DFT results

| Formula | Method | Remark | Result |
|---|---|---|---|
| H interstitial in amorphous In-Si-O (In:Si = 14:1) | HISS | a learned potential made the glass; the activation energy is too high, to judge by measurements on In-Ga-Zn oxides | standard deviation over samples of the barrier to long-range migration out of the deepest site, charge state +1 0.19 eV |
| oxygen vacancy in amorphous In–Zn–O (In:Zn = 1:2) | DFT-HSE06 | a learned potential made the glass; not checked against measurements | standard deviation over samples of the barrier to long-range migration out of the deepest site, charge state +2 0.16 eV |
| H_i in a-InGaZnO<sub>4</sub> (quench rate 3 K/ps) | DFT-r2SCAN | a learned potential made the glass; the activation energy is too high, to judge by measurements | standard deviation over samples of the barrier to long-range migration out of the deepest site, charge state +1 0.08 eV |